Simulation summary

With r2SCAN+rVV10 on rev-vdW-DF2 geometries, we obtain for an ordered monolayer of the thiol C12H10S (R-SH → RS* + ½ H2, R = biphenyl-4-yl) on bare Ta(110) surface (molecules packed at 4.35 per nm², 2 to a cell) (remark: not checked against measurements) an average reaction energy per adsorbate (uncoated surface and gas as reference, negative = favourable) of -3.69 eV and a work function Φ of the uncoated substrate of 5.00 eV. Calculations on an ordered monolayer of the sulfonic acid C18H38O3S (R-SO3H → RSO3* + ½ H2, R = octadecyl) on bare (100) surface of TiN (molecules packed at 3.74 per nm², 1 to a cell) with BEEF-vdW on rev-vdW-DF2 geometries (remark: not checked against measurements) yield an average reaction energy per adsorbate (uncoated surface and gas as reference, negative = favourable) of -3.06 eV and a work function Φ of the uncoated substrate of 3.15 eV. With BEEF-vdW on rev-vdW-DF2 geometries, we obtain for an ordered monolayer of the carboxylic acid C19H38O2 (R-COOH → RCOO* + H*, R = octadecyl, H* on a surface anion) on bare β-Ga2O3(010) (1.46 molecules per nm², 1 per cell) (remark: not checked against measurements; the uncoated surface has a lower, rebuilt form) an average reaction energy per adsorbate (uncoated surface and gas as reference, negative = favourable) of -3.94 eV. With BEEF-vdW on rev-vdW-DF2 geometries, we obtain for an ordered monolayer of the amine C10H6F17N (R-NH2 → RNH2*, R = 1H,1H,2H,2H-perfluorodecyl) on (-111) face of bare monoclinic ZrO2 (molecules packed at 2.25 per nm², 1 to a cell) (remark: not checked against measurements) an average reaction energy per adsorbate (uncoated surface and gas as reference, negative = favourable) of -1.77 eV. Calculations on an ordered monolayer of the phosphonic acid C12H27O3P (R-PO(OH)2 → RPO3H* + ½ H2, R = dodecyl) on bare Ti(0001) (3.85 molecules per nm², 2 per cell) with BEEF-vdW on rev-vdW-DF2 geometries (remark: not checked against measurements; r2SCAN+rVV10's magnetism here may be an artefact; a packing that reacted further is lower, so the layer may not last; without spin, though the layer may be magnetic) yield an average reaction energy per adsorbate (uncoated surface and gas as reference, negative = favourable) of -4.09 eV. Calculations on an ordered monolayer of the phosphonic acid C11H25O3P (R-PO(OH)2 → RPO3H* + H*, R = undecyl, H* on a surface anion) on bare (10-10) surface of GaN (molecules packed at 4.06 per nm², 2 to a cell) with BEEF-vdW on rev-vdW-DF2 geometries (remark: not checked against measurements; protons moved, so the layer isn't quite the equation's product) yield an average reaction energy per adsorbate (uncoated surface and gas as reference, negative = favourable) of -4.62 eV. With BEEF-vdW on rev-vdW-DF2 geometries, we obtain for an ordered monolayer of the silanetriol C18H40O3Si (O-H* + R-Si(OH)3 → O-Si(OH)2R* + H2O, R = octadecyl) on hydroxylated rutile SnO2(110), with 4.7 terminal OH and 4.7 bridging OH per nm² (molecules packed at 4.66 per nm², 2 to a cell) (remark: not checked against measurements; sensitive to the slab's thickness; the silanes aren't cross-linked) an average reaction energy per adsorbate (uncoated surface and gas as reference, negative = favourable) of -0.95 eV. Calculations on an ordered monolayer of the sulfonic acid C6H6O3S (R-SO3H → RSO3* + ½ H2, R = phenyl) on bare Cu(100) surface (molecules packed at 3.94 per nm², 2 to a cell) with r2SCAN+rVV10 on rev-vdW-DF2 geometries (remark: not checked against measurements) yield an average reaction energy per adsorbate (uncoated surface and gas as reference, negative = favourable) of -2.03 eV and a work function Φ of the uncoated substrate of 4.66 eV. With r2SCAN+rVV10 on rev-vdW-DF2 geometries, we obtain for an ordered monolayer of the aminosilane C12H29NSi (O-H* + R-SiMe2(NMe2) → O-SiMe2R* + HNMe2, R = octyl) on monoclinic HfO2(-111), hydroxylated with 2.3 singly coordinated (terminal) OH and 2.3 bridging OH per nm² (molecules packed at 2.29 per nm², 1 to a cell) (remark: not checked against measurements) an average reaction energy per adsorbate (uncoated surface and gas as reference, negative = favourable) of -1.58 eV. Calculations on an ordered monolayer of the phosphonic acid C2H7O3P (R-PO(OH)2 → RPO3H* + ½ H2, R = ethyl) on bare Ag(111) surface (molecules packed at 3.47 per nm², 1 to a cell) with optB88-vdW on rev-vdW-DF2 geometries (remark: not checked against measurements) yield an average reaction energy per adsorbate (uncoated surface and gas as reference, negative = favourable) of -1.38 eV. Calculations on an ordered monolayer of the phosphonic acid C11H25O3P (R-PO(OH)2 → RPO3H* + ½ H2, R = undecyl) on bare Ni(111) surface (molecules packed at 3.85 per nm², 1 to a cell) with rev-vdW-DF2 (remark: not checked against measurements) yield an average reaction energy per adsorbate (uncoated surface and gas as reference, negative = favourable) of -2.19 eV, a monolayer formation energy per unit area from the uncoated surface and the gas (negative if favourable) of -8.4 eV/nm² and a work function Φ of the uncoated substrate of 5.37 eV. With BEEF-vdW on rev-vdW-DF2 geometries, we obtain for an ordered monolayer of the carboxylic acid C7H6O2 (R-COOH → RCOO* + ½ H2, R = phenyl) on uncoated θ-TaN(0001) whose outermost layer is Ta (molecules packed at 3.84 per nm², 2 to a cell) (remark: not checked against measurements; the uncoated surface has a lower, rebuilt form; a carboxylate has bent over, and binds through its carbon too; a ring has leant over, and binds through its carbons) an average reaction energy per adsorbate (uncoated surface and gas as reference, negative = favourable) of -2.90 eV. Calculations on an ordered monolayer of the phosphonic acid C11H23O3P (R-PO(OH)2 → RPO3H* + H*, R = undec-10-enyl, H* on a surface anion) on rutile TiO2, clean (110) surface (molecules packed at 3.49 per nm², 2 to a cell) with rev-vdW-DF2 (remark: not checked against measurements; sensitive to the slab's thickness; protons moved, so the layer isn't quite the equation's product) yield an average reaction energy per adsorbate (uncoated surface and gas as reference, negative = favourable) of -3.13 eV and a monolayer formation energy per unit area from the uncoated surface and the gas (negative if favourable) of -10.9 eV/nm². Calculations on an ordered monolayer of the carboxylic acid C12H22O2 (R-COOH → RCOO* + ½ H2, R = undec-10-enyl) on bare Ir(111) surface (molecules packed at 4.49 per nm², 2 to a cell) with rev-vdW-DF2 (remark: not checked against measurements; a thicker slab probably binds a little more strongly) yield an average reaction energy per adsorbate (uncoated surface and gas as reference, negative = favourable) of -1.60 eV and a monolayer formation energy per unit area from the uncoated surface and the gas (negative if favourable) of -7.2 eV/nm². Calculations on an ordered monolayer of the carboxylic acid C5H10O2 (R-COOH → RCOO* + H*, R = butyl, H* on a surface anion) on bare (100) surface of MgO (molecules packed at 3.79 per nm², 1 to a cell) with optB88-vdW on rev-vdW-DF2 geometries (remark: not checked against measurements) yield an average reaction energy per adsorbate (uncoated surface and gas as reference, negative = favourable) of -1.89 eV. With rev-vdW-DF2, we obtain for an ordered monolayer of the silanetriol C7H10O3Si (O-H* + R-Si(OH)3 → O-Si(OH)2R* + H2O, R = benzyl) on 4H-SiC(0001), with one OH on each top Si atom (4.88 molecules per nm², 2 per cell) (remark: not checked against measurements; on the hexagonally stacked one of this polytype's two terraces; the silanes aren't cross-linked) an average reaction energy per adsorbate (uncoated surface and gas as reference, negative = favourable) of -0.01 eV and a monolayer formation energy per unit area from the uncoated surface and the gas (negative if favourable) of 0.0 eV/nm². Calculations on an ordered monolayer of the alkene C8H8 (Si-H* + R-CH=CH2 → Si-CH2CH2R*, R = phenyl) on H–Si(110) (one H on each surface Si) (molecules packed at 4.79 per nm², 2 to a cell) with r2SCAN+rVV10 on rev-vdW-DF2 geometries (remark: not checked against measurements) yield an average reaction energy per adsorbate (uncoated surface and gas as reference, negative = favourable) of -1.69 eV. Calculations on an ordered monolayer of the thiol C6H6S (R-SH → RS* + ½ H2, R = phenyl) on bare Al(111) (3.63 molecules per nm², 1 per cell) with r2SCAN+rVV10 on rev-vdW-DF2 geometries (remark: not checked against measurements; a thicker slab binds a little more weakly) yield an average reaction energy per adsorbate (uncoated surface and gas as reference, negative = favourable) of -1.39 eV. Calculations on an ordered monolayer of the phosphonic acid C12H24F3O3P (R-PO(OH)2 → RPO3H* + H*, R = 12,12,12-trifluorododecyl, H* on a surface anion) on bare w-ZnO(10-10) (molecules packed at 2.98 per nm², 1 to a cell) with r2SCAN+rVV10 on rev-vdW-DF2 geometries (remark: not checked against measurements) yield an average reaction energy per adsorbate (uncoated surface and gas as reference, negative = favourable) of -4.40 eV. With BEEF-vdW on rev-vdW-DF2 geometries, we obtain for an ordered monolayer of the alcohol C12H26O (R-OH → RO* + ½ H2, R = dodecyl) on bare (110) surface of RuAl (molecules packed at 3.99 per nm², 1 to a cell) (remark: not checked against measurements; r2SCAN+rVV10's magnetism here may be an artefact) an average reaction energy per adsorbate (uncoated surface and gas as reference, negative = favourable) of -1.59 eV and a work function Φ of the uncoated substrate of 4.90 eV. With rev-vdW-DF2, we obtain for an ordered monolayer of the thiol C4H10S (R-SH → RS* + H*, R = butyl, H* on a surface anion) on bare tetragonal SrTiO3(001), SrO-ended (molecules packed at 4.95 per nm², 3 to a cell) (remark: not checked against measurements; protons moved, so the layer isn't quite the equation's product) an average reaction energy per adsorbate (uncoated surface and gas as reference, negative = favourable) of -1.41 eV and a monolayer formation energy per unit area from the uncoated surface and the gas (negative if favourable) of -7.0 eV/nm². With rev-vdW-DF2, we obtain for an ordered monolayer of the phosphonic acid C4H11O3P (R-PO(OH)2 → RPO3* + H2, R = butyl) on bare Au(111) surface (molecules packed at 4.58 per nm², 1 to a cell) (remark: not checked against measurements; without the herringbone reconstruction) an average reaction energy per adsorbate (uncoated surface and gas as reference, negative = favourable) of 1.01 eV, a monolayer formation energy per unit area from the uncoated surface and the gas (negative if favourable) of 4.6 eV/nm² and a work function Φ of the uncoated substrate of 5.44 eV. With BEEF-vdW on rev-vdW-DF2 geometries, we obtain for an ordered monolayer of the phosphonic acid C6H6F9O3P (R-PO(OH)2 → RPO3H* + H*, R = 1H,1H,2H,2H-perfluorohexyl, H* on a surface anion) on bare AlN(10-10) (2.16 molecules per nm², 1 per cell) (remark: not checked against measurements; protons moved, so the layer isn't quite the equation's product) an average reaction energy per adsorbate (uncoated surface and gas as reference, negative = favourable) of -6.74 eV. With rev-vdW-DF2, we obtain for an ordered monolayer of the carboxylic acid C13H26O2 (R-COOH → RCOO* + ½ H2, R = dodecyl) on bare Pt(111) surface (molecules packed at 5 per nm², 1 to a cell) (remark: not checked against measurements) an average reaction energy per adsorbate (uncoated surface and gas as reference, negative = favourable) of -1.15 eV, a monolayer formation energy per unit area from the uncoated surface and the gas (negative if favourable) of -5.7 eV/nm² and a work function Φ of the uncoated substrate of 5.98 eV.